Formula, System, Functional, Remark, Result
3C-SiC (F-43m) with As on 3.12% of the C sites (1.5×10²¹ cm⁻³), "periodic array of neutral dopants, at the undoped r2SCAN lattice, no spin-orbit coupling", HSE06 on r2SCAN geometries, not checked against measurements, "rigid-band Fermi level above the CBM of the pristine host at the same electron density 0.658 eV; DOS at the Fermi level in the rigid-band approximation (undoped host, same electron density) 3.9e+21 per eV per cm³"
SnO2 (P42/mnm) with Cl on 1.04% of the O sites (5.7×10²⁰ cm⁻³), "periodic array of neutral dopants, at the undoped r2SCAN lattice, site symmetry mm2, no spin-orbit coupling", LAK on r2SCAN geometries, "not checked against measurements; another form is close in energy, and other methods may prefer it", EF − EC 0.852 eV
4H polytype of SiC (P6₃mc) in which antimony occupies 1.56% of the silicon sites (7.6×10²⁰ dopants per cm³), "ordered neutral h-site dopants, 4 C neighbors, undoped-host lattice (r2SCAN), site sym. 3m, w/o SOC", LAK on r2SCAN geometries, "not checked against measurements; another form is close in energy, and other methods may prefer it", EF − EC (undoped host with the same number of electrons in jellium) 0.285 eV
InAs (F-43m) with a substitutional germanium concentration of 1.1×10²¹ cm⁻³ (6.25% of the indium sublattice), "periodic dopant array, charge state q = 0, cell fixed to the undoped r2SCAN+rVV10 lattice, no SOC", LAK on r2SCAN geometries, not checked against measurements, "rigid-band Fermi level above the CBM of the pristine host at the same electron density 1.318 eV; DOS at the Fermi level in the rigid-band approximation (undoped host, same electron density) 5.4e+21 per eV per cm³"
"W-substituted SnO2 (P42/mnm, Sn-site dopant fraction x = 4.17%, N_W = 1.1×10²¹ cm⁻³)", "neutral dopants on a regular lattice, r2SCAN cell of the dopant-free crystal, SOC off", r²SCAN, "not checked against measurements; dopant states pin the Fermi level, so the carrier count is an estimate", "rigid-band Fermi level above the CBM of the pristine host at the same electron density 1.115 eV; DOS at the Fermi level in the rigid-band approximation (undoped host, same electron density) 1.5e+21 per eV per cm³"
Si (Fd-3m) with Sb on 0.463% of the Si sites (2.3×10²⁰ cm⁻³), "periodic array of neutral dopants, at the undoped r2SCAN lattice, no spin-orbit coupling", r²SCAN, not checked against measurements, "rigid-band Fermi level above the CBM of the pristine host at the same electron density 0.120 eV; DOS at the Fermi level in the rigid-band approximation (undoped host, same electron density) 3.1e+21 per eV per cm³"
In2O3 (Ia-3) with Si on 3.12% of the In sites (9.5×10²⁰ cm⁻³), "periodic array of neutral dopants, site beside 6 O, at the undoped r2SCAN lattice, site symmetry -3, no spin-orbit coupling", TASK on r2SCAN geometries, "not checked against measurements; another form is close in energy, and other methods may prefer it", EF − EC (undoped host with the same number of electrons in jellium) 1.119 eV
"Te-substituted Si3Ge (P-4m2, 2.08% of Si atoms replaced, dopant density 7.5×10²⁰ cm⁻³)", "ordered alloy, periodic array of neutral dopants, site beside 2 Si and 2 Ge, at the undoped r2SCAN lattice, site symmetry mm2, no spin-orbit coupling", HSE06 on r2SCAN geometries, "not checked against measurements; another form is close in energy, and other methods may prefer it", "rigid-band Fermi level above the CBM of the pristine host at the same electron density 0.540 eV; DOS at the Fermi level in the rigid-band approximation (undoped host, same electron density) 6.8e+21 per eV per cm³"
GaAs (F-43m) with a substitutional tin concentration of 1.4×10²¹ cm⁻³ (6.25% of the gallium sublattice), "neutral dopants on a regular lattice, r2SCAN cell of the dopant-free crystal, SOC off", r²SCAN, not checked against measurements; the Fermi level is uncertain; the sampled k-points may miss some valleys, EF − EC 0.828 eV
β-Ga2O3 (C2/m) with Hf on 1.67% of the Ga sites (6.3×10²⁰ cm⁻³), "periodic array of neutral dopants, site beside 6 O, at the undoped r2SCAN lattice, no spin-orbit coupling", TASK on r2SCAN geometries, not checked against measurements, EF − EC 0.765 eV
P42/mnm phase of SnO2 in which hydrogen substitutes for 1.04% of the oxygen atoms (5.7×10²⁰ dopants per cm³), "neutral dopants on a regular lattice, r2SCAN cell of the dopant-free crystal, SOC off", r²SCAN, not checked against measurements, "rigid-band Fermi level above the CBM of the pristine host at the same electron density 0.899 eV; DOS at the Fermi level in the rigid-band approximation (undoped host, same electron density) 1.2e+21 per eV per cm³"
"Si-doped GaN (P63mc, 6.25% of Ga sites substituted, 2.7×10²¹ cm⁻³)", "neutral dopants on a regular lattice, r2SCAN cell of the dopant-free crystal, SOC off", TASK on r2SCAN geometries, not checked against measurements; the Fermi level is uncertain, EF − EC 1.847 eV